First-principles data

compound, symmetry, case, functional, remark, result
W2Mo2SeTe7, Pm, "neutral tellurium-on-tungsten antisite defect (Te_W) (next to 2 Mo and 6 Te), 24-atom supercell, elemental reference states", rev-vdW-DF2, doubtful: it includes the strain energy of another functional's geometry, ΔEf 2.6 eV
TaWMoRu, F-43m, "neutral Ta vacancy, 32-atom cell", PBE, -, DOS within ~0.4 eV of EF 0.573 states/eV per atom